Simulation summary

formula; symmetry; functional; lattice constant a [Å]; lattice constant b [Å]; lattice constant c [Å]
orthorhombic Al2As5B2Ga; Imm2, orthorhombic; DFT (PBEsol); 3.710; 3.718; 27.22